Computed values

Hf on W's site in amorphous WN, mean over sites / r²SCAN (remark: a learned potential made the glass) / Bader charge of Hf: 2.04 e / volume enclosed by the zero-flux surfaces around Hf: 11.6 Å³ / Hf magnetic moment: 0.0 μ_B / shortest Hf–X distance (X = any atom): 2.10 Å